DFT results

Crystal, Symmetry, System, Theory, Calculated band gap [eV], experiment
silicon, -, -, HSE06@PBE, 1.15, "band gap = 1.09 eV (300 K, thermal gap)"
WNBr, #187, -, HSE06 hybrid DFT, 0.00, -
Zr2GeSiO8, #82, -2.4% uniaxial strain along [110], HSE06@PBE, 6.03, -
Cs4InNbBr12, #166, -, DFT-LDA, 0.54, -
CdZnSeTe, P3m1, +2.4% uniaxial strain along [11-20], DFT (PBEsol), 0.00, -
vacancy-ordered double perovskite potassium hexabromoplatinate, -, -, HSE06@PBE, 2.16, -
HfTaN2, #187, -, optB88-vdW, 0.00, -
Na2NiO2, #36, -, r2SCAN0, 4.77, -
Hf5C5O2, #12, -, DFT (PBE), 0.00, -
Si2GeO6, C222, "-2.4% biaxial strain in the (001) plane, other dimensions held", PBE+D3(BJ), 4.87, -
ZrSSe, -, "sheet, +3% biaxial strain in its plane", HSE06 hybrid DFT, 1.75, -
Hg5S2Se2Te, Imm2, Imm2 order with 29% unlike pairs, TPSS, 0.00, -
W4SeTe7, Pm, +3% biaxial strain in the (001) plane, PBE+D3(BJ), 0.00, -
HfNb3Si3Ge, #6, +1% uniaxial strain along [010], WC, 0.00, -
wurtzite aluminium phosphide, #186, -, PBE0@PBE, 3.34, AlP (F-43m): band gap = 2.45 eV (300 K)
La2Y2Sc2O9, #156, -, HSEsol, 4.41, -
AuTlAsCl, P3m1, at 4 GPa, rev-vdW-DF2, 0.00, -
NaHg3, #221, on the lattice of NaPb3, DFT (PBEsol), 0.00, -
TaRu3, #221, on the lattice of TaCo3, DFT (PBE), 0.00, -
CoRh4Al5, #83, -, PW91, 0.00, -
TaTiSi2, #65, -1% biaxial strain in the (001) plane, DFT (PBE), 0.00, -
AuSbAsBr, #160, -, r2SCAN+rVV10, 0.57, -
ScMn4Al8, #139, -, DFT (PBE), 0.00, -
CrSbS3, -, "sheet, +1.2% biaxial strain in its plane", DFT (PBEsol), 0.00, -
zinc(II) oxide, -, at 20 GPa, HSE06@PBE, 2.75, ZnO (P63mc) at ambient pressure: band gap = 3.2 eV (bulk)
ZrSi3C2Ge2, #160, -, DFT (PBE), 0.00, -
Ba2ZrHfO6, #225, on the lattice of Ba2ZrTiO6, DFT-LDA, 3.38, -
HfMoCo2Si2, Pmc21, -0.75% biaxial strain in the (001) plane, WC, 0.00, -
In4SbAs3, #215, -, LAK, 0.00, -
FeTaSe4, #187, on the lattice of FeTaS4, DFT-LDA, 0.00, -
CdI2-type tin(IV) selenide, -, "-1.5% biaxial strain in the (0001) plane, other dimensions held", HSE06@PBE, 0.91, unstrained SnSe2 (P-3m1): band gap = 1.0 eV
GeSi2, #164, +2% biaxial strain in the (0001) plane, AM05, 0.43, -